Simulation summary

compound, symmetry, theory, L* value, redness (a*), b* coordinate in CIELAB colour space, chroma (C*_ab)
Sr2Pd6InSi, "C2/m, monoclinic", r2SCAN, 77, -1, -3, 3
CeNiSi, "I41md, tetragonal", r2SCAN, 80, -1, 9, 9
CaTiIr, "P4/nmm, tetragonal", r2SCAN, 68, 12, 1, 12
TiAl2Si, "I4/mmm, tetragonal", r2SCAN, 80, 2, 0.00, 2
ZnIn12Bi3, P4/mmm, r2SCAN, 92, 0.00, -1, 1
ScRh2B3, "Cmcm, orthorhombic", r2SCAN, 76, 0.00, 4, 4
TiIrPtAl, "I-4m2, tetragonal", r2SCAN, 77, 1, -3, 3
Ca2Au4In3, "Cmce, orthorhombic", r2SCAN, 88, 0.00, 4, 4
Hf3AuCN, "P-3m1, trigonal", r2SCAN, 78, -1, 10, 10
YMg4Rh5, "P4/mmm, tetragonal", r2SCAN, 79, 0.00, 7, 7
TaNb6Bi, "Pm-3, cubic", r2SCAN, 81, 1, 1, 2
Pd4AuS, C2/c, r2SCAN, 79, -1, 4, 4
Ca3Ag4Zn4, "C2/m, monoclinic", r2SCAN, 90, 0.00, 2, 2
Ta6W5Mo, "Immm, orthorhombic", r2SCAN, 75, 4, 0.00, 4
Hf4PdGa3, "Pmm2, orthorhombic", r2SCAN, 74, 3, 7, 8
MgGaN, "P4/nmm, tetragonal", r2SCAN, 82, -1, 20, 20
La2RhPdAs2O2, "P-4m2, tetragonal", r2SCAN, 64, -3, -1, 3
CaLa6Se8, "Fm-3m, cubic", r²SCAN+rVV10, 43, -5, 2, 5
AmZnSbO, P4/nmm, r2SCAN, 64, -3, -2, 3
Ni5Pd, "Cmmm, orthorhombic", r2SCAN, 88, -3, 6, 7
Pd4PtSn, "Cmmm, orthorhombic", r2SCAN, 82, 2, 3, 3
Ca2ZnGa3, "Fmmm, orthorhombic", r2SCAN, 85, -2, 15, 16
Ca2Ga7Ge, P-4m2, r2SCAN, 82, 2, -2, 3
BaPt4Ge, "C2/m, monoclinic", r2SCAN, 79, -1, 3, 3
V2CP MAX phase, -, r2SCAN, 77, -3, 7, 8
Sc2Ni4Al3, "Cmce, orthorhombic", r2SCAN, 79, 1, 6, 6
ScNi3C, "Pm-3m, cubic", r2SCAN, 70, 0.00, 1, 1
La6GeP2Te3, "C2/m, monoclinic", r²SCAN+rVV10, 60, -4, -7, 8
AgAu4Sn, "C2/m, monoclinic", r2SCAN, 89, -2, 7, 7
Sb3Te2S8, C2/m, r²SCAN+rVV10, 70, 2, -1, 2
YMg5Ir, "Cmcm, orthorhombic", r2SCAN, 83, 3, 2, 4
YSc2S2, "R-3m, rhombohedral", r2SCAN, 76, 1, 17, 17